DFT results

| formula | space group | theory | result |
|---|---|---|---|
| MgSn | R-3m | DFT (r2SCAN) | EFG tensor eigenvalue V_zz for Mg -0.92 ×10²¹ V/m²; η_Q(Mg) 0.00; size of the Mg NMR quadrupolar coupling C_Q 4.44 MHz; highest zero-field quadrupole resonance frequency of the Mg nuclei 1.33 MHz; EFG tensor eigenvalue V_zz for Sn -26.1 ×10²¹ V/m²; η_Q(Sn) 0.00 |
| SrMg2Ga4 | Immm | DFT (r2SCAN) | EFG tensor eigenvalue V_zz for Sr 1.14 ×10²¹ V/m²; η_Q(Sr) 0.21; size of the Sr NMR quadrupolar coupling C_Q 8.37 MHz; highest zero-field quadrupole resonance frequency of the Sr nuclei 1.39 MHz; EFG tensor eigenvalue V_zz for Mg -1.38 ×10²¹ V/m²; η_Q(Mg) 0.57 |